Formula, System, Theory, Remark, "Integrated absorption intensity A gained per cell, as for one IR line of equal height [km/mol]"
NH2-functionalized (101) face of α-cristobalite SiO2 (4.9 groups/nm²), "gain peak (mostly the antisymmetric N-H stretch of weakly hydrogen-bonded NH2 bonded to Si) in the infrared difference spectrum (after less before, reacting groups only, field normal to the surface, 20 cm-1 line width) of the step N-H* + HfCl4 → N-HfCl3* + HCl, cell area 1.6 nm²", r2SCAN+rVV10, not checked against measurements; one of several forms of this termination; the product may have lower forms, 2.4